DFT results

When Ag2PdSn in Pm (+1% biaxial strain in the (001) plane) is calculated with DFT-PBE, the near-Fermi-level density of states (DOS, window half-width ≈ 0.2 eV) is 0.400 states/eV per atom, the strain energy Es is 1.354 meV atom⁻¹ and the average in-plane normal stress (+ tensile, − compressive) is 1.179 GPa.
When Sc2PbSnO6 in R3 (strained +4.5% in shear between [1-100] and [11-20]) is calculated with DFT-PBEsol, the strain energy Es is 5.164 meV atom⁻¹ and the shear stress τ is 2.841 GPa.
We ran rev-vdW-DF2 on Ge2SbGaTe5 in P3m1 (+1% equibiaxial strain in (0001)) and found that its cell volume per atom is 28.6 Å^3/atom.
When Ba3HfZrO7 in I4mm is calculated with MACE-MPA-0 (machine-learned potential), the lowest zone-centre optic mode frequency (negative when imaginary) is 59.66 1/cm.
When Hf3ZrO8 in P-42m (-0.5% equibiaxial strain in (001)) is calculated with PW91, the me* is 0.91 mₑ.
When antimony trisulfide (Sb2S3) in C2/m (-3% [100] uniaxial strain) is calculated with PBE+D3(BJ), the strain energy Es is 2.308 meV atom⁻¹ and the σ (uniaxial, tension positive) is -1.068 GPa.
When CsNbWO6 in Imma is calculated with AM05 (remark: doubtful: it includes the strain energy of another functional's geometry), the heat of formation is -2.51 eV per atom.
We ran MACE-MPA-0 (machine-learned potential) on Fe3Pd in C2/m and found that its lowest zone-centre optic mode frequency (negative when imaginary) is 82.23 1/cm.
We ran MACE-MPA-0 (machine-learned potential) on PdFe2CoNi8 in P4/mmm and found that its c44 is 129.1 GPa.
When Na2NiAlF7 in Imma (strained +2.4% in shear between [100] and [001]) is calculated with SevenNet-0 (machine-learned potential), the strain energy Es is 0.614 meV atom⁻¹ and the shear stress τ is 0.669 GPa.
When GaYN2 in P3m1 is calculated with DFT-PBE (remark: doubtful), the hole conductivity effective mass (directional harmonic mean) is 1.724 mₑ.
We ran DFT-PBEsol on Ga3P2As in P3m1 (under 2 GPa) and found that its volume strain εV is -2.347 %.
When GaBP2 in R3m ((0001)-plane biaxial strain: -4.5%, cell clamped out of plane) is calculated with PET-OMat-S+D3(BJ) (machine-learned potential), the strain energy Es is 50.87 meV atom⁻¹ and the average in-plane normal stress (+ tensile, − compressive) is -12.73 GPa.
We ran DFT-PBEsol on La3YO6 in Cm (-2% equibiaxial strain in (001)) and found that its strain energy Es is 9.935 meV atom⁻¹ and its average in-plane normal stress (+ tensile, − compressive) is -5.109 GPa.
When carbon (C) in R-3m (+1% equibiaxial strain in (0001)) is calculated with rev-vdW-DF2 (remark: doubtful), the unit cell dimension c is 20.36 angstrom.
We ran HSE06@PBE on a sheet of gallium selenide (GaSe) (biaxially strained in plane by +1.2%) and found that its ionisation energy is 6.23 eV.